r2SCAN+rVV10 predicts that the (100) PdCrO₄ surface (space group Cmmm) (9.4-Å-thick slab) has a vacuum work function of 7.21 eV.

r²SCAN gives Pb substituting for Si (next to 4 Hf and 4 Si) in C49 HfSi2 (space group Cmcm) (5% Pb) a unit-cell edge length a of 3.692 Å, a b lattice parameter of 14.71 Å, a c-axis length of 3.667 Å, an average distance from the impurity site to the 8 nearest atoms of 2.823 Å and a relative change in mean atomic volume of 2.544 %.

PBEsol predicts that Pb incorporated on the In sublattice (site 2 of 2) in Pd₁₂AuIn₃ (space group P4/mmm) (site fraction 1/6) has an electronic density of states near the Fermi level (within about 0.4 eV) of 0.803 states/eV per atom.

PET-OMat-S (machine-learned potential) gives a neutral Te-site vacancy (site 2 of 4) in ZnIn₅Te₈ (space group C2) (28-atom host supercell, chemical potentials taken from the elemental phases) a defect formation enthalpy ΔHf of 1.01 eV.

Measurements on NiPo (P63/mmc) find a = 3.973 Å (NiAs type). r²SCAN predicts that NiPo (space group P6₃/mmc) has a unit-cell edge length a of 4.173 Å, a c-axis length of 5.353 Å, a density ρ of 11.01 g/cm^3, an average nearest-neighbor distance of 2.716 Å and a closest atom–atom distance of 2.677 Å.

rev-vdW-DF2 gives a freestanding sheet of ordered Hf₀.₅Zr₀.₅S₁.₂₅Te₀.₇₅ (space group Pm) (3L) a calculated VBM–CBM gap of 0.00 eV.

r2SCAN+D3(BJ)-ATM gives the (110) surface of VCu2 (space group I4/mmm) (8.8 Å film) an electronic density of states near the Fermi level (within about 0.2 eV) of 0.876 states/eV per atom.

r2SCAN+rVV10 predicts that SrRuFeO₆ (space group P312) has a largest local spin magnetic moment μ_spin of 2.489 Bohr magnetons.

r²SCAN predicts that Be substituting for Mg (site 3 of 3) in Mg5P8 (space group C2/m) (1 in 20) has a calculated largest energy gap near the Fermi level of 0.856 eV and a calculated E_LUMO − E_HOMO of 0.856 eV.

HSE06 gives Zn substituting for Ga in Na3GaF6 (space group R-3) (1 in 4) (remark: doubtful: it includes the strain energy of another functional's geometry) a substitution energy E_sub of 5.07 eV.

In experiments on CuTa2O6 (phase not stated), the band gap is 2.4 eV (approximate). HSE06 gives CuTa₂O₆ (space group P-1) (remark: not the ground state; doubtful) a calculated largest energy gap near the Fermi level of 3.495 eV.

rVV10 predicts that a sheet of Sb6Se4Te5 (space group C2/m) (1 layer) has a cleavage energy Ecl of 0.40 J m-2.

HSE06 predicts that the (11-20) ordered Ga₀.₇₅Al₀.₂₅As₀.₇₅Sb₀.₂₅ surface (space group R3m) (4.1-Å-thick slab) has a surface energy γ of 0.49 J m-2.

PBEsol gives the (100) Cu₈As surface (space group I4/mmm) (7.7-Å-thick slab) a surface energy γ of 1.62 J m-2.

r²SCAN gives the (100) Sc₂CuGa₂ surface (space group P4/mbm) (6.4-Å-thick slab) a surface energy γ of 1.62 J m-2.

HSE12 predicts that the (010) Sc₂InN₃ surface (space group Pmmn) (9.1-Å-thick slab) has an electron affinity (EA) of 1.98 eV.

r2SCAN+SOC gives neutral antisite Ru on the Al sublattice (14-fold site) in RuRh₂Al₃ (space group P4/mmm) (24-atom host supercell, chemical potentials taken from the elemental phases) a defect formation enthalpy ΔHf of 3.24 eV.

r²SCAN gives Sr6AlInO2 (space group Fm-3m) a volume per atom of 28.0 A^3/atom.

PET-MAD-S 1.6 (machine-learned potential) predicts that HfRh₃Ge₂ (space group P6₃/mmc) (remark: without LO-TO splitting) has a maximum zone-center phonon frequency (no LO-TO splitting) of 244 cm-1.

r2SCAN+D3(BJ) gives the (110) MgZrZn₂ surface (space group Fm-3m) (16.1-Å-thick slab) a surface energy γ of 1.57 J m-2.

r²SCAN gives the (100) surface of K2NiF4-type Ca2SiO4 (space group I4/mmm) (7.1 Å film) an electron affinity (EA) of 1.09 eV.

r²SCAN predicts that a (110) film of FeCoZn (about 10 Å thick, with Ni for the outermost Co) has a calculated VBM–CBM gap of 0.00 eV.

PBEsol predicts that Pb incorporated on the Sn sublattice in a sheet of ZrTi₂Sn₂Se₁₀ (site fraction 1/6) has a vacuum work function of 5.50 eV.

r2SCAN+rVV10 gives C incorporated on the N sublattice (next to 1 Cr, 1 Ti and 4 W) in TiWCr₂N₂ (space group P4mm) (site fraction 1/8) an electronic density of states near the Fermi level (within about 0.4 eV) of 0.398 states/eV per atom.